PBEsol on r2SCAN geometries gives Ru interstitial in a-La2O3 (total charge +3, EF halfway between the band edges, sample mean over cells with the metal at each cell's lowest-energy site) (remark: not checked against measurements; a learned potential made the glass; the glass settled further in some cells; this method may prefer other sites) a solution energy relative to bulk Ru of 1.56 eV.
PBEsol on r2SCAN geometries predicts that Rh at the Ta position in trigonal Ta2N (space group P-31m) (rich limits from the elemental reference phases or the onset of spontaneous vacancy formation, neglecting secondary compound phases) (remark: not checked against measurements) has a dissolution energy of Rh from bulk Rh (Ta-rich) of 2.22 eV and a dissolution energy of Rh from bulk Rh (N-rich) of 0.64 eV.
RPBE on r2SCAN geometries gives K on V's site in V2AlC (space group P63/mmc) (remark: not checked against measurements) a solution energy of K relative to bulk K and bulk V of 7.52 eV.
RPBE on rescaled r2SCAN geometries predicts that I trapped at a vacancy of Ni in NiSi (space group Pnma) (I next to 5 Ni and 4 Si, one Si atom moved from its own site to a site of Ni, including the vacancy's formation, I taken from I2 gas, removed Ni referred to the pure element) (remark: not checked against measurements) has a solution energy without ZPE correction of 6.42 eV and a solution energy including r2SCAN zero-point energy of 6.44 eV.
DD-PBE0 on r2SCAN geometries gives an extra Mo atom in amorphous Sc2O3 (charge +2, Fermi level at mid-gap, mean over cells' lowest sites) (remark: not checked against measurements; a learned potential made the glass; charge or spin leaves the guest in some cells) an insertion energy relative to an isolated Mo atom of -4.46 eV.
HSE06 on r2SCAN geometries predicts that Nb interstitial in hydrogenated amorphous silicon nitride (a-SiN:H, 20 at.% H) (total charge +3, EF halfway between the band edges, sample mean over cells with the metal at each cell's lowest-energy site) (remark: not checked against measurements; the glass is a bond-switching model; the guest binds to a flaw of the glass in some cells) has an insertion energy relative to an isolated Nb atom of -2.66 eV.
PBEsol on r2SCAN geometries gives Ti on Mo's site in Mo3Si (space group Pm-3n) (rich limits set by the pure elements or spontaneous vacancies, ignoring other compounds) (remark: not checked against measurements) a dissolution energy of Ti from bulk Ti (Mo-rich) of -0.91 eV and a dissolution energy of Ti from bulk Ti (Si-rich) of -1.40 eV.
DFT (r2SCAN) predicts that Be at the Ni position in cubic Ni3Si (space group Pm-3m) (remark: not checked against measurements) has a solution energy of Be relative to bulk Be and bulk Ni of -0.28 eV.
PBEsol on r2SCAN geometries gives V on Mo's site in MoP (space group P-6m2) (rich limits set by the pure elements or spontaneous vacancies, ignoring other compounds) (remark: not checked against measurements) a dissolution energy of V from bulk V (Mo-rich) of -0.33 eV and a dissolution energy of V from bulk V (P-rich) of -1.86 eV.
DFT (r2SCAN) gives P interstitial in a-W64B20N16 (initially placed in the largest voids and relaxed, averaged over sites) (remark: not checked against measurements; a learned potential made the glass) a solution energy relative to bulk P of -0.10 eV.
PBEsol on rescaled r2SCAN geometries gives O trapped at a vacancy of C in Ta2C (space group P-3m1) (O next to 6 Ta, including the vacancy's formation, O taken from H2O with release of H2, removed C referred to the pure element) (remark: not checked against measurements) a solution energy without ZPE correction of 1.16 eV and a solution energy including r2SCAN zero-point energy of 0.93 eV.
PBEsol on r2SCAN geometries gives La interstitial in a-Ta50N32O18 (initially placed in the largest voids and relaxed, averaged over sites) (remark: not checked against measurements; a learned potential made the glass; the glass settled further at some sites) a solution energy relative to bulk La of -2.60 eV.
PBEsol on r2SCAN geometries gives an extra Ge atom in amorphous ZrB2 (relaxed from the largest voids, mean over sites) (remark: not checked against measurements; a learned potential made the glass) a solution energy relative to bulk Ge of 0.64 eV.
PBEsol on r2SCAN geometries gives Pt at the Si position in hexagonal Pd2Si (space group P-62m) (lowest of the nonequivalent sites, elemental-reference or zero-vacancy-energy bounds for the rich limits, equilibrium with other compounds disregarded) (remark: not checked against measurements) a dissolution energy of Pt from bulk Pt (Pd-rich) of 0.24 eV and a dissolution energy of Pt from bulk Pt (Si-rich) of 2.53 eV.
r2SCAN+rVV10 on r2SCAN geometries gives an extra W atom in amorphous Si3N4 (charge +1, Fermi level at mid-gap, mean over cells' lowest sites) (remark: not checked against measurements; a learned potential made the glass; the guest binds to a flaw of the glass in some cells; the glass settled further in some cells) a solution energy relative to bulk W of 3.44 eV and an insertion energy relative to an isolated W atom of -4.92 eV.
PBEsol on r2SCAN geometries predicts that Mo at the Ni position in orthorhombic Ni2Si (space group Pnma) (most stable of the symmetry-inequivalent sites) (remark: not checked against measurements) has a solution energy of Mo relative to bulk Mo and bulk Ni of 1.10 eV.
optB86b-vdW on r2SCAN geometries predicts that Cd at the Ta position in hexagonal TaSi2 (space group P6_222) (remark: not checked against measurements) has a solution energy of Cd relative to bulk Cd and bulk Ta of 4.32 eV.
rev-vdW-DF2 on r2SCAN+rVV10 geometries gives one Ar atom in glassy HfAl2O5 (lowest-energy solute site in one amorphous cell, centred 0.74 Å from the nearest atom of the solute-free host, minimum solute–host separation r(Ar–O) = 2.59 Å) (remark: not checked against measurements; a learned potential made the glass; bonds of the glass change; counted from a lower form of the glass) an E_sol (vs. free gas, < 0 if bound) of 2.06 eV.
DFT (r2SCAN) predicts that Au at the Al position in hexagonal Ti2AlN (space group P6_3/mmc) (remark: not checked against measurements) has a solution energy of Au relative to bulk Au and bulk Al of 0.17 eV.
DFT (r2SCAN) gives Sn interstitial in a-WSi2 (initially placed in the largest voids and relaxed, averaged over sites) (remark: not checked against measurements; a learned potential made the glass) a solution energy relative to bulk Sn of 1.24 eV.
HSE06 on r2SCAN geometries gives Ni interstitial in a-MgSiO3 (total charge +2, EF halfway between the band edges, sample mean over cells with the metal at each cell's lowest-energy site) (remark: not checked against measurements; a learned potential made the glass; the glass settled further in some cells) an insertion energy relative to an isolated Ni atom of -2.85 eV.
PBEsol on r2SCAN geometries predicts that an extra Ir atom in amorphous Si2N2O (charge +2, Fermi level at mid-gap, mean over cells' lowest sites) (remark: not checked against measurements; a learned potential made the glass; the guest binds to a flaw of the glass in some cells) has a solution energy relative to bulk Ir of 5.64 eV and an insertion energy relative to an isolated Ir atom of -2.73 eV.
RPBE on r2SCAN geometries gives an interstitial Nb atom in trigonal W2C (space group P-31m) (remark: not checked against measurements; it pushes an atom of W off its site) a solution energy of Nb relative to bulk Nb of 5.33 eV.
PBEsol on r2SCAN geometries predicts that interstitial Cd in ZrB2 (space group P6/mmm) (remark: not checked against measurements; may not be converged with the cell's size; it pushes an atom of B off its site) has a solution energy of Cd relative to bulk Cd of 10.80 eV.